DFT results

amorphous multicomponent oxide with In, Ga and Zn cations in a mole ratio of 2:1:1, O atom (bonded to 1 Ga and 2 Zn; 3.23 Å from the defect) at an O vacancy (charge 0; the missing O was bonded to 1 In, 1 Ga and 1 Zn; nearest metals Ga at 1.5 Å, In at 1.9 Å, Zn at 2.5 Å, Ga at 3.4 Å and Zn at 3.5 Å) / LAK on r2SCAN geometries (remark: such values missed their lab check; a learned potential made the glass) / NQCC C_Q for ¹⁷O 4.04 MHz
amorphous InGaZnO4 of low density (5.53 g/cm³), O atom (bonded to 3 In at 2.11 to 2.13 Å), defect-free, quenched sample 7 / DFT (r2SCAN) (remark: such values missed their lab check; a learned potential made the glass) / NQCC C_Q for ¹⁷O 5.34 MHz / asymmetry parameter of the nuclear quadrupole interaction 0.39
In-Zn-O in the amorphous phase (In:Zn at. ratio 5:1), O atom (neighbours Zn at 1.98 Å (which has 4 O), In at 2.09 Å (6 O), In at 2.14 Å (4 O), In at 2.58 Å (5 O); 3.72 Å from the defect) at an O vacancy holding two H (charge 0; as two H on metals; the missing O was bonded to 4 In and 1 Zn; nearest metals Zn at 1.7 Å, In at 2.4 Å, In at 2.6 Å, In at 2.7 Å and In at 2.7 Å) / HSE06 on r2SCAN geometries (remark: such values missed their lab check; a learned potential made the glass; the sign means little, as η is near 1) / NQCC C_Q for ¹⁷O 3.80 MHz / asymmetry parameter of the nuclear quadrupole interaction 0.93
amorphous multicomponent oxide with In, Ga and Zn cations in a mole ratio of 1:2:1, O atom (bonded to 3 Ga at 1.81 to 2.04 Å), pristine, quenched model 2 / LAK on r2SCAN geometries (remark: such values missed their lab check; a learned potential made the glass) / NQCC C_Q for ¹⁷O 5.15 MHz
amorphous multicomponent oxide with In, Ga and Zn cations in a mole ratio of 1:1:2, O atom (bonded to 1 In, 1 Ga and 2 Zn at 1.82 to 2.54 Å), pristine, quenched model 6 / LAK on r2SCAN geometries (remark: such values missed their lab check; a learned potential made the glass; the sign means little, as η is near 1) / NQCC C_Q for ¹⁷O -2.64 MHz
amorphous In-Ga-Zn oxide (In:Ga:Zn = 4:2:3), O atom (bonded to 2 In and 2 Zn at 2.03 to 2.15 Å), defect-free, quenched sample 6 / LAK on r2SCAN geometries (remark: such values missed their lab check; a learned potential made the glass) / NQCC C_Q for ¹⁷O 2.78 MHz
amorphous In-Ga-Zn oxide (In:Ga:Zn = 3:1:2), O atom (bonded to 3 In; to 4 In without the defect; 3.44 Å from the defect) at interstitial H (charge -1; as a hydroxyl; nearest metals Zn at 2.5 Å, Ga at 2.6 Å, Zn at 2.6 Å, Zn at 2.6 Å and In at 2.7 Å) / LAK on r2SCAN geometries (remark: such values missed their lab check; a learned potential made the glass; it may ionize in a larger cell; metals trap two of the electrons, and in HSE06 such forms are almost never as stable as charge +1; includes a lasting rearrangement of the glass; the sign means little, as η is near 1) / NQCC C_Q for ¹⁷O -3.11 MHz
amorphous In-Ga oxide (In:Ga = 3:1), O atom (bonded to 2 In and 1 Ga; 3.23 Å from the defect) at an O vacancy (charge 0; the missing O was bonded to 3 In; nearest metals In at 1.8 Å, In at 2.2 Å, In at 2.3 Å, In at 2.8 Å and Ga at 3.8 Å) / HSE06 on r2SCAN geometries (remark: such values missed their lab check; a learned potential made the glass) / NQCC C_Q for ¹⁷O 5.03 MHz
Ga-Zn-O in the amorphous phase (Ga:Zn at. ratio 1:1), O atom (bonded to 2 Ga and 1 Zn; 2.73 Å from the defect) (the higher in coupling of 2 such) at an O vacancy holding two H (charge 0; as two H on metals; the missing O was bonded to 2 Ga and 2 Zn; nearest metals Ga at 1.9 Å, Zn at 2.3 Å, Zn at 2.7 Å, Zn at 3.0 Å and Ga at 3.0 Å) / LAK on r2SCAN geometries (remark: such values missed their lab check; a learned potential made the glass) / NQCC C_Q for ¹⁷O 5.85 MHz
amorphous multicomponent oxide with In, Ga and Zn cations in a mole ratio of 2:1:3, O atom (bonded to 3 Zn; 4.00 Å from the defect) at an O vacancy holding two H (charge +2; as one H on metal and a hydroxyl; the missing O was bonded to 1 In and 3 Zn; nearest metals Zn at 1.7 Å, Zn at 2.2 Å, Zn at 2.2 Å, In at 2.5 Å and Zn at 3.0 Å) / DFT (r2SCAN) (remark: such values missed their lab check; a learned potential made the glass) / NQCC C_Q for ¹⁷O -2.03 MHz / asymmetry parameter of the nuclear quadrupole interaction 0.72
amorphous multicomponent oxide with In, Ga and Zn cations in a mole ratio of 1:3:2, O atom (bonded to 2 Ga and 1 Zn; 3.67 Å from the defect) at an O vacancy holding one H (charge -1; as H on metal; the missing O was bonded to 1 In, 1 Ga and 2 Zn; nearest metals Zn at 1.4 Å, Ga at 1.6 Å, Zn at 2.3 Å, In at 2.4 Å and Ga at 3.4 Å) / HSE06 on r2SCAN geometries (remark: such values missed their lab check; a learned potential made the glass; it may ionize in a larger cell; metals trap two of the electrons, and in HSE06 such forms are almost never as stable as charge +1) / NQCC C_Q for ¹⁷O 4.50 MHz
amorphous In-Ga-Zn oxide (In:Ga:Zn = 2:3:1), O atom (bonded to 2 Ga and 2 Zn; 2.64 Å from the defect) at interstitial H (charge -1; as H on metal; nearest metals Zn at 1.6 Å, Ga at 1.9 Å, Zn at 2.3 Å, Ga at 2.8 Å and Ga at 3.0 Å) / DFT (r2SCAN) (remark: such values missed their lab check; a learned potential made the glass; usually not the lowest form at this charge; the sign means little, as η is near 1) / NQCC C_Q for ¹⁷O -1.49 MHz / asymmetry parameter of the nuclear quadrupole interaction 0.96
amorphous multicomponent oxide with In, Ga and Zn cations in a mole ratio of 3:2:1, O atom (bonded to 3 In and 1 Ga; 3.71 Å from the defect) at an O vacancy holding one H (charge -1; as H on metal; the missing O was bonded to 2 In and 2 Ga; nearest metals In at 2.0 Å, In at 2.3 Å, Ga at 2.3 Å, Ga at 2.3 Å and In at 2.9 Å) / LAK on r2SCAN geometries (remark: such values missed their lab check; a learned potential made the glass; it may ionize in a larger cell; metals trap two of the electrons, and in HSE06 such forms are almost never as stable as charge +1) / NQCC C_Q for ¹⁷O 3.64 MHz
Ga-Zn-O in the amorphous phase (Ga:Zn at. ratio 2:1), O atom (bonded to 2 Ga and 1 Zn at 1.82 to 2.00 Å), pristine, quenched model 2 / DFT (r2SCAN) (remark: such values missed their lab check; a learned potential made the glass) / NQCC C_Q for ¹⁷O 5.36 MHz / asymmetry parameter of the nuclear quadrupole interaction 0.39
amorphous multicomponent oxide with In, Ga and Zn cations in a mole ratio of 2:2:1, O atom (bonded to 2 In and 1 Ga at 1.88 to 2.23 Å), pristine, quenched model 1 / r2SCAN with semicore states (remark: such values missed their lab check; a learned potential made the glass; the sign means little, as η is near 1) / NQCC C_Q for ¹⁷O -4.27 MHz
In-Ga-O in the amorphous phase (In:Ga at. ratio 1:1), O atom (bonded to 2 In and 1 Ga; 2.53 Å from the defect) at an O vacancy (charge 0; the missing O was bonded to 2 In and 1 Ga; nearest metals Ga at 1.5 Å, In at 1.7 Å, In at 2.7 Å, Ga at 3.1 Å and Ga at 3.2 Å) / HSE06 on r2SCAN geometries (remark: such values missed their lab check; a learned potential made the glass) / NQCC C_Q for ¹⁷O 6.08 MHz
amorphous multicomponent oxide with In, Ga and Zn cations in a mole ratio of 2:1:2, O atom (bonded to 2 In and 2 Zn; 3.14 Å from the defect) at interstitial H (charge +1; as a hydroxyl; nearest metals Ga at 2.4 Å, In at 2.4 Å, In at 2.7 Å, Zn at 2.8 Å and Zn at 3.0 Å) / LAK on r2SCAN geometries (remark: such values missed their lab check; a learned potential made the glass) / NQCC C_Q for ¹⁷O 3.39 MHz